DFT results

r2SCAN+rVV10 predicts that trisilylamine adsorbed on bare Ir(111) (coverage 0.98 per nm², reacted: split into Si3NH3 (on Ir) and 6 × H (on Ir), 6 Si-H bonds opened) has a shortest Si_ads–Ir_surf bond distance of 2.31 Å, a shortest N_ads–Ir_surf bond distance of 2.20 Å and a shortest H_ads–Ir_surf bond distance of 1.59 Å. rev-vdW-DF2 gives SiF$_2$(ads) on IrSi(011) (b < a < c setting) with outermost Si layer a smallest bond length between Si of the adsorbate and Ir of the surface of 2.32 Å and a r(F–Si) within the adsorbate of 1.61 Å.